DFT results

[r2SCAN-D4//rev-vdW-DF2] vaporization of solid Be(BH4)2 to Be(BH4)2(g), chain structure, space group I41cd, 8 formula units per primitive cell (remark: the same calculation in rev-vdW-DF2 missed its lab check on differences between like compounds): E_sub (no ZPE or thermal corrections) = 76.8 kJ mol⁻¹, molar sublimation enthalpy Δ_subH_m(298 K) = 70.5 kJ mol⁻¹, change in D4 dispersion energy on sublimation (static, gas minus crystal) = 18.2 kJ mol⁻¹
[PBEsol + Boltzmann transport with a constant mean free path] Ga3PdSr (Cmcm), r2SCAN structure, axes c < a < b (remark: the same calculation in r2SCAN missed its lab check): apparent Hall density at T = 295 K based on the magnitude of the average RH = 3.94 ×10²² cm⁻³, ratio of Hall mobility to mean free path (in nm) at 295 K = 0.778 cm²/Vs